formula, space group, theory, r2SCAN gap without the coupling [eV]
C13H21Cl2FN2Pd, P-1, r²SCAN, 3.51
C14H15N3O4S, P-1, r²SCAN, 1.87